Task: estimate the HSE result for PtAsS (Pmn2₁).
Answer: density of states within about 0.2 eV of the Fermi level 0.483 states/eV per atom